| formula | space group | system | theory | remark | result | measured |
|---|---|---|---|---|---|---|
| Sr2CaNbO6 | No. 14 | neutral V_{Nb} defect, 40-atom cell, from the pure elements | PBEsol | - | formation energy 10.82 eV | - |
| NiAs-type MgTe | P63/mmc | - | ωB97X | - | theoretical max. energy gap near E_F 5.476 eV; theoretical energy of the lowest unoccupied state relative to the highest occupied state 5.476 eV | MgTe (phase not stated): band gap = 3.49 eV |
| 4H-SiC | - | Re_{Si} defect (site 1 of 2), 1 in 16 | LDA | doubtful: it includes the strain energy of another functional's geometry | substitutional energy 4.84 eV | - |
| BaNiGe | No. 64 | - | optPBE-vdW | - | DOS within ~0.4 eV of E_F 0.729 states/eV per atom | - |
| Sc2Pd2Ag | P4/mbm | (100) surface, 7.3 Å film | HISS | doubtful | DOS within ~0.2 eV of E_F 0.850 states/eV per atom | - |
| Sr2Ti2Bi2OF2 | Fmmm | - | r2SCAN | - | lattice parameter a 5.806 Å; lattice parameter b 5.807 Å; unit-cell edge length c 21.68 Å | - |
| double perovskite Y2CoMnO6 | - | (010) face, 5.6 Å film | HSE06 | - | ionisation energy 6.57 eV | - |
| B20 PtAl | - | vanadium substitutional on Pt, 1 in 16 | r2SCAN | - | lattice parameter a 4.889 Å; average bond length at the dopant site (7 nearest neighbors) 2.699 Å; relative change in mean atomic volume 0.688 % | - |
| Sr4Al2Ge2BiAs | No. 6 | - | r2SCAN | - | theoretical electronic band gap 0.00 eV | - |
| La2Co2Ge2N | No. 12 | (010) face, 5.9 Å film | PBEsol | - | surface energy σ 1.58 J/m2 | - |
| AuSbTe2 | No. 65 | - | HSE06 | - | DOS within ~0.4 eV of E_F 0.392 states/eV per atom | - |
| Co4Cu | No. 87 | - | MEAM (force field) | - | average volume per atom 11.3 Å3/atom | - |
| BaVN3 | No. 63 | - | r2SCAN | - | DOS within ~0.2 eV of E_F 0.179 states/eV per atom | - |
| WMoSeTe3 | - | S substituting for Te (site 1 of 3) in a sheet, 1 in 18 | TM | doubtful | ionisation energy 5.06 eV | - |
| La2YRhPd2Sn3 | Amm2 | (010) surface, 19.6 Å film | HISS | - | theoretical electronic band gap 0.00 eV | - |
| YCu3Ga2 | P63/mmc | neutral Cu vacancy (12-fold site), 36-atom cell | r2SCAN | - | DOS within ~0.4 eV of E_F 0.419 states/eV per atom | - |
| Cd2Zn2S3Se | No. 160 | - | r2SCAN | - | lattice parameter a 4.022 Å; unit-cell edge length c 39.77 Å | - |
| NbCuSe2 | No. 186 | neutral V_{Nb} defect, 32-atom cell, from the pure elements | PBEsol | - | formation energy 3.32 eV | - |
| Ti4VGe3 | No. 140 | (101) face, 8.8 Å film | HSE12s | - | electron work function 3.81 eV | - |
| HgZnSTe | No. 24 | neutral S_{i} defect, 32-atom cell, from the pure elements | LDA | - | formation energy 1.00 eV | - |
| Co2HfCSi | No. 63 | neutral O_{i} defect, 30-atom cell | HSE06 | - | DOS within ~0.4 eV of E_F 0.470 states/eV per atom | - |
| Mg3Y3RhPd2 | No. 157 | neutral Mg_{i} defect, 27-atom cell | HISS | - | DOS within ~0.4 eV of E_F 0.515 states/eV per atom | - |
| LaYAg2 | No. 225 | (110) face, 7.8 Å film | r²SCAN+SOC | doubtful | DOS within ~0.2 eV of E_F 1.022 states/eV per atom | - |
| Mg4La5Al | No. 123 | (110) face, 8.2 Å film | HSE06 | - | electron work function 3.21 eV | - |